Computed values

- cubic Fr₂NaFeCl₆ (1 1 0) surface in Fm3̄m, 7.3 Å thick film: HSE06 hybrid DFT average nearest-neighbor distance ⟨d_NN⟩ 2.666 Å, z_max − z_min of the slab's atomic positions 6.908 Å, shortest interatomic distance 2.262 Å
- TaW2S4Se2 in Cm, neutral Se vacancy (next to 1 Ta and 2 W), 27-atom cell, from the pure elements: r2SCAN+D3(BJ) defect formation energy 3.11 eV
- orthorhombic MoPtPd (0 1 0) surface in Imm2, 9.8 Å thick film: HISS calculated electronic band gap 0.00 eV
- monoclinic ordered CdI₁.₂₅Br₀.₇₅ in Pm: HSE06+D3 average volume per atom 34.7 Å³/atom